Simulation summary

crystal; case; method; remark; result
α-cristobalite SiO2(101) surface with 4.9 single silanol groups per nm²; "band of the O-H stretch of hydrogen-bonded OH bonded to Si (the lower in wavenumber of 2 such; one mode per cell) at the reacting site before the step Ta-O-H* + HfCl4 → Ta-O-HfCl3* + HCl (earlier: TaCl5 binds at O-H and loses Cl as HCl, then H2O replaces the grafted group's Cl with OH, releasing HCl (four times)), 1.6 nm² cell"; DFT (PBEsol); not checked against measurements; infrared intensity per cell for polarization perpendicular to the surface 340 km/mol
Si(110) surface with all other sites capped by H; band of the twist of SiH2 bonded to Cl and Ge (one mode per cell) at the reacting site after the step SiH2Cl2(g) → SiH2Cl* + Cl* (at two bonded surface atoms (bare Si and bare Ge)), 1.3 nm² cell; r2SCAN+rVV10; "not checked against measurements; the product may have lower forms"; infrared intensity per cell for polarization perpendicular to the surface 1.7 km/mol
(0001) surface of β-Si3N4 bearing 6.0 NH2 and 6.0 NH per square nanometer; band of the bend of NH bonded to two Si (2 modes per cell) at the reacting site before the step Ru(chd)(CO)3 → Ru(chd)(CO)2* + CO (chd = 1,3-cyclohexadiene), 1.5 nm² cell; DFT (PBEsol); "not checked against measurements; rough, from few k-points"; integrated IR absorption intensity per cell, summed over both in-plane polarisations 440 km/mol
hydroxylated α-Al2O3(0001) (15.3 bridging OH/nm²); "band of the bend of OH bonded to two Al (mixed with the bend of OH bonded to two Al and Ti; the 3rd highest in wavenumber of 3 such; 2 modes per cell) at the reacting site after the step O-SiMe3* + TiCl4 → O-TiCl3* + SiMe3Cl (earlier: SiMe3(NMe2) binds at O-H and loses NMe2 as HNMe2), 1.4 nm² cell"; r2SCAN+rVV10; "not checked against measurements; the product may have lower forms; less sure, as it couples to atoms that were held"; infrared intensity per cell for polarization perpendicular to the surface 41 km/mol